{"formula": "amorphous indium zinc oxide with an atomic In:Zn ratio of 1:2", "case": "In atom (bonded to 6 O; 3.37 Å from the defect) at interstitial H (charge +1; as a hydroxyl; nearest metals Zn at 2.4 Å, Zn at 2.5 Å, Zn at 2.6 Å, Zn at 2.7 Å and In at 2.7 Å)", "xc": "r2SCAN", "remark": "not checked against measurements; a learned potential made the glass; without the cell's charged background, about 0.2 eV higher per unit of positive charge; with the core hole its sign may differ", "In 1s binding energy shift in the initial-state approximation, relative to the In mean in the pristine film [eV]": -0.30, "In 1s binding energy shift without final-state effects, relative to the same atom in the absence of the defect [eV]": 0.01}
{"formula": "amorphous In-Zn oxide (In:Zn = 5:1)", "case": "In atom (bonded to 4 O; 3.32 Å from the defect) at interstitial H (charge +1; as a hydroxyl; nearest metals In at 2.6 Å, In at 2.8 Å, In at 2.9 Å, In at 2.9 Å and In at 3.1 Å)", "xc": "r2SCAN", "remark": "not checked against measurements; a learned potential made the glass; without the cell's charged background, about 0.2 eV higher per unit of positive charge; with the core hole its sign may differ", "In 1s binding energy shift in the initial-state approximation, relative to the In mean in the pristine film [eV]": 0.05, "In 1s binding energy shift without final-state effects, relative to the same atom in the absence of the defect [eV]": 0.08}
{"formula": "amorphous In-Ga-Zn oxide (In:Ga:Zn = 10:1:1)", "case": "In atom (neighbours O at 2.16, 2.19, 2.19 and 2.20 Å; H at 1.82 Å; nearest metal Ga at 3.37 Å; 1.82 Å from the defect) at interstitial H (charge -1; as H on metal; nearest metals In at 1.8 Å, Zn at 2.2 Å, In at 2.8 Å, In at 3.2 Å and In at 3.2 Å)", "xc": "r2SCAN", "remark": "not checked against measurements; a learned potential made the glass; usually not the lowest form at this charge; includes a lasting rearrangement of the glass; without the cell's charged background, about 0.2 eV higher per unit of positive charge; with the core hole its sign may differ", "In 1s binding energy shift in the initial-state approximation, relative to the In mean in the pristine film [eV]": 0.28, "In 1s binding energy shift without final-state effects, relative to the same atom in the absence of the defect [eV]": -0.15}
{"formula": "amorphous indium zinc oxide with an atomic In:Zn ratio of 2:1", "case": "In atom (bonded to 5 O; 3.17 Å from the defect) at interstitial H (charge -1; as a hydroxyl; nearest metals Zn at 2.5 Å, In at 2.5 Å, Zn at 2.5 Å, In at 2.9 Å and Zn at 3.1 Å)", "xc": "r2SCAN", "remark": "not checked against measurements; a learned potential made the glass; it may ionize in a larger cell; metals trap two of the electrons, and in HSE06 such forms are almost never as stable as charge +1; without the cell's charged background, about 0.2 eV higher per unit of positive charge; with the core hole its sign may differ", "In 1s binding energy shift in the initial-state approximation, relative to the In mean in the pristine film [eV]": 0.16, "In 1s binding energy shift without final-state effects, relative to the same atom in the absence of the defect [eV]": 0.04}
{"formula": "amorphous In-Ga-Zn oxide (In:Ga:Zn = 5:1:3)", "case": "In atom (bonded to 5 O and 1 H; to 6 O without the defect; 1.93 Å from the defect) at interstitial H (charge -1; as H on metal; nearest metals In at 1.8 Å, In at 1.9 Å, Zn at 2.8 Å, Ga at 2.9 Å and Zn at 3.2 Å)", "xc": "r2SCAN", "remark": "not checked against measurements; a learned potential made the glass; usually not the lowest form at this charge; without the cell's charged background, about 0.2 eV higher per unit of positive charge; with the core hole its sign may differ", "In 1s binding energy shift in the initial-state approximation, relative to the In mean in the pristine film [eV]": -0.20, "In 1s binding energy shift without final-state effects, relative to the same atom in the absence of the defect [eV]": 0.27}
{"formula": "amorphous In2O3", "case": "In atom (bonded to 6 O; 3.68 Å from the defect) at interstitial H (charge +1; as a hydroxyl; nearest metals In at 2.4 Å, In at 2.7 Å, In at 2.7 Å, In at 2.8 Å and In at 2.8 Å)", "xc": "r2SCAN", "remark": "not checked against measurements; a learned potential made the glass; without the cell's charged background, about 0.2 eV higher per unit of positive charge; with the core hole its sign may differ", "In 1s binding energy shift in the initial-state approximation, relative to the In mean in the pristine film [eV]": 0.26, "In 1s binding energy shift without final-state effects, relative to the same atom in the absence of the defect [eV]": -0.01}
{"formula": "amorphous indium zinc oxide with an atomic In:Zn ratio of 1:1", "case": "In atom (bonded to 5 O; 3.96 Å from the defect) at an O vacancy with one H 2.3 Å away (charge -1; as H on metal; the missing O was bonded to 1 In and 3 Zn; the metals nearest to the vacant site are In at 1.9 Å, Zn at 2.0 Å, Zn at 2.2 Å, Zn at 2.2 Å and In at 3.0 Å)", "xc": "r2SCAN", "remark": "not checked against measurements; a learned potential made the glass; it may ionize in a larger cell; metals trap two of the electrons, and in HSE06 such forms are almost never as stable as charge +1; without the cell's charged background, about 0.2 eV higher per unit of positive charge; with the core hole its sign may differ", "In 1s binding energy shift in the initial-state approximation, relative to the In mean in the pristine film [eV]": -0.02, "In 1s binding energy shift without final-state effects, relative to the same atom in the absence of the defect [eV]": -0.16}
{"formula": "amorphous InGaZnO_x (In/Ga/Zn molar ratio 1/4/1)", "case": "In atom (bonded to 6 O; 3.55 Å from the defect) at an O vacancy holding one H (charge -1; as H on metal; the missing O was bonded to 1 In and 2 Ga; nearest metals Ga at 1.8 Å, Ga at 2.0 Å, In at 2.5 Å, Zn at 3.3 Å and Ga at 3.4 Å)", "xc": "r2SCAN", "remark": "not checked against measurements; a learned potential made the glass; it may ionize in a larger cell; metals trap two of the electrons, and in HSE06 such forms are almost never as stable as charge +1; without the cell's charged background, about 0.2 eV higher per unit of positive charge; with the core hole its sign may differ", "In 1s binding energy shift in the initial-state approximation, relative to the In mean in the pristine film [eV]": -0.12, "In 1s binding energy shift without final-state effects, relative to the same atom in the absence of the defect [eV]": 0.14}